DFT results

amorphous SiO2 surface model (OH coverage = 4.1 nm⁻²), band of the wag of CH2 bonded to C and N (mixed with the umbrella of CH3 bonded to C; 2 modes per cell) at the reacting site before the step O-H* + O-Hf(NEtMe)3* → (O)2Hf(NEtMe)2* + HNEtMe (earlier: Hf(NEtMe)4 binds at O-H and loses NEtMe as HNEtMe), 1.5 nm² cell / r2SCAN+rVV10 (remark: one small patch, and a learned potential made the glass) / contribution of the assigned motion to the band: 61 %